crystal; case; theory; remark; result
a free-standing (010) film of 6 cation layers cut from polar orthorhombic (Pca21) Hf0.5Zr0.5O2; polar axis c, Hf and Zr in alternate planes, with 1 H2O taken up on each face per 27 Å² cell; PBEsol on r2SCAN+rVV10 geometries; "the same calculation in r2SCAN+rVV10 missed its lab check; the bare film is only metastable"; energy change from the bare film (per H2O taken up, negative if favorable) -1.828 eV
free-standing ZrO2 slab (parent phase: polar orthorhombic Pca21, orientation: (001), cation layers: 6); polar axis along c, 1 × (O → 2 Cl) per face per 27 Å² cell, face polarity as cut; HSE06 on r2SCAN+rVV10 geometries; "not checked against measurements; the film left that phase as it relaxed, and what it became depends on the search; rough, as the bare film leaves this phase"; energy change from the bare film (per O replaced by 2 Cl, taking up HCl and giving off H2O, negative if favorable) -0.552 eV
free-standing HfO2 slab (parent phase: polar orthorhombic Pca21, orientation: (101), cation layers: 4); c-axis polarization, 36 Å² cell, 3 H2O added to each surface, 1 H⁺ relocated from the positively poled to the negatively poled surface; r2SCAN+rVV10; "not checked against measurements; the bare film is only metastable"; energy change from the bare film (per cell, taking up H2O, negative if favorable) -10.424 eV